According to DFT (PBEsol), substitutional Nb on the Rh site at the 1/2⟨110⟩ 60° dislocation in rhodium (Rh) (Fm-3m, no. 225) (b = 1/2⟨110⟩, line direction ⟨110⟩, slip plane (111), defect spacing of 8.0 Å along the line) has a distance between Nb and its closest neighboring atom in the bulk of 2.65 angstrom and a net charge on the niobium atom from Löwdin population analysis, in the bulk of 0.25 e.
At the optB88-vdW//r2SCAN+rVV10 level, the reaction MoO2Br2 → MoO2Br2* (in which the surface's N-H bond parts) on NH2/NH3-terminated AlN(0001), with NH2 on 3/4 and NH3 on 1/4 of the topmost Al atoms (lateral cell area: 1.00 nm²) (remark: r2SCAN+rVV10 missed its lab check on barriers; includes a surface proton's move; the polar slab has an unscreened field) shows an activation energy E_a referenced to the adsorbed state of 0.74 eV.
At the RPBE//r2SCAN+rVV10 level, the reaction Zn* + CH3OH(g) → Zn(OCH3)* + H* (on O) at a top Zn atom (originally bonded to 3 O) on ZnO(10-10) (wurtzite, P6_3mc, bare surface) (lateral cell area of 1.34 nm²) (remark: not checked against measurements; a state may be metastable) shows a reaction energy for uptake of the ligand of -0.67 eV.
According to transition-state theory on r2SCAN+rVV10, one Ne atom in a-Nb2O5 (at one cell's limiting aperture, a ring window of 5 Nb and 5 O atoms, centered 2.02 Å from the closest atom of the undeformed glass, nearest contact Ne–O 2.32 Å) (remark: not checked against measurements; a learned potential made the glass; the top is approximate, as no saddle converged; uncertain by an order of magnitude or more; a real film may be far more permeable) has a log10 permeability coefficient (mol m⁻¹ s⁻¹ Pa⁻¹) for that cell at 25 °C, dilute gas of -31.8, a log10 permeability coefficient (mol m⁻¹ s⁻¹ Pa⁻¹) for that cell at 200 °C, dilute gas of -25.3 and a log10 permeability coefficient (mol m⁻¹ s⁻¹ Pa⁻¹) for that cell at 400 °C, dilute gas of -21.9.
At the r2SCAN on r2SCAN+rVV10 geometries level, Nb in place of Ti at the 180° domain wall on (100) in tetragonal PbTiO3 (with a and b clamped to SrTiO3, charge +1, defect at (0.5, 0.5, 0.5) of the non-polar parent's cell, one defect per 145 Å² of wall, wall moving held flat) (remark: not checked against measurements; uncorrected for its images' field, which can attract the wall) shows an energy barrier for the domain wall to step through the defect in the easier direction of 0.760 eV, a ΔE‡ of the domain-wall step through the defect, harder direction of 0.761 eV, an overall energy barrier for the domain wall to pass the defect, easier direction of 0.817 eV and a maximum cumulative energy rise as the domain wall passes the defect, harder direction of 0.817 eV.
At the DFT (PBEsol) level, TiO2 in the rutile structure with Ca on 1 of the Ti sites and F on 2 of the O sites in 8 formula units (most stable of the configurations considered, sp. gr. P1, a ≤ b (ideal rutile axes), single domain at 0 K, cell fixed at its stress-free shape and volume) (remark: the same calculation in r2SCAN+rVV10 missed its lab check; the cell is polar, so this may be a frozen ferroelectric's response; undoped rutile TiO2 comes out much too soft) shows a lowest principal static dielectric constant of 57.3, a second-largest eigenvalue of the total (electronic + ionic) dielectric tensor of 76.4 and a largest principal static dielectric constant of 78.1.
According to hybrid DFT (HSE06), substitutional magnesium (Mg_C) in diamond (carbon) (charge -1, spin 1/2, about C3v symmetry, nucleus: C with 4 C at 1.49 to 1.56 Å and 1 Mg at 2.55 Å, 1.49 Å from the atom with the most spin, mean of 3 alike) has a ¹³C hyperfine tensor eigenvalue with the smallest absolute value of -15.8 MHz, a middle principal component of the carbon-13 HFC tensor (ordered by magnitude) of -20.2 MHz, a principal ¹³C hyperfine coupling constant of largest magnitude of -22.2 MHz and a core spin-polarisation contribution to the ¹³C Fermi contact term of 0.92 MHz.
According to optB88-vdW//r2SCAN+rVV10, the reaction [C4H9S]* + MoCl5 → Cl* + [C4H9S]MoCl4 at a full inhibitor layer of butanethiol (bound by BuSH + OH* → C4H9S* + H2O; 3.0 per nm²) on hydroxylated monoclinic ZrO2(-111) with 4.5 bridging OH nm⁻² (lateral cell area: 1.33 nm²) (remark: not checked against measurements; in the adsorbed product the ligand only bridges to the surface) has a ΔE_r for forming the adsorbed products from the non-interacting reactants of -2.21 eV.
At the r2SCAN ΔSCF level, Mg on Si's site next to interstitial H in 4H-SiC (P63mc) (4H polytype, charge -1, on the Si site with 4 C at 1.88 to 1.89 Å, atom: C with 1 H at 1.09 Å, 3 Si at 1.87 to 1.88 Å and 1 Mg at 2.55 Å, 1.1 Å from the defect) (remark: such values missed their lab check) shows a C 1s BE shift due to initial-state effects, relative to the same lattice site in the pristine bulk of -0.09 eV and a final-state relaxation contribution to the C 1s BE shift from the perfect-lattice value at the same site of 0.16 eV.
According to DFT (r2SCAN), the nitrogen interstitial (N_i) in c-silicon (charge 0, Cs symmetry, local vibrational mode: the 2nd highest of 4) has a mode frequency (harmonic) of 772 cm^-1, a vibrational wavenumber in the harmonic approximation using a cell with 64 sites and a single k point of 757 cm^-1 and a harmonic frequency ω with nitrogen-15 substituted for the defect's nitrogen-14 atom of 753 cm^-1.
According to DFT (LDA), antimony-doped HfO2 in the polar Pca2_1 phase, Sb on 18.8% of cation sites with compensating V_O on 4.69% of O sites (fully relaxed, single Hf26Sb6O61 SQS) has a mean static dielectric constant at fixed strain of 24.1, a static k value along the long a-axis at fixed strain of 21.9, an ε_22^S (static) of 25.3 and a static dielectric tensor component ε_33 at fixed strain, with 3 along the polar axis c of 25.2.
According to r2SCAN+rVV10, a C atom (in C6H15HfN2; bonded to H, N, C and Hf) of the adsorbed product of the step O-Hf(NEtMe)3* → O-Hf(NEtMe)(NMeCHMe)* + HNEtMe (earlier: Hf(NEtMe)4 binds at O-H and loses NEtMe as HNEtMe) on hydroxylated monoclinic HfO2(-111), with 2.3 terminal OH and 2.3 bridging OH per nm² (coverage 0.76 per nm²) (remark: the product may have lower forms) has a C-H bond distance of 1.10 angstrom, a C-N bond distance of 1.49 angstrom, a length of the C–C bond of 1.51 angstrom, a C-Hf bond distance of 2.22 angstrom and a z coordinate relative to the highest non-hydrogen atom of the slab without adsorbate of 1.6 angstrom.